| Formula | Case | Functional | Remark | log10 of the rate constant in s⁻¹ at 400 °C | log10 of the rate constant in s⁻¹ at 600 °C | log10 of the rate constant in s⁻¹ at 800 °C | log10 of the rate constant in s⁻¹ at 1000 °C |
|---|---|---|---|---|---|---|---|
| otherwise H-covered Si(001)-2×1 under −1.5% in-plane strain | reaction Cl* + H* → HCl(g) (recombinative desorption; both atoms leave one Si atom) with both atoms from the first of two neighbouring top atoms that aren't dimerised (SiH-Cl and SiH-H), 2.29 nm² cell | transition-state theory on HSE06-D3(BJ)//r2SCAN+rVV10 | r2SCAN+rVV10 missed its lab check on barriers | -5.4 | -1.0 | 1.8 | 3.8 |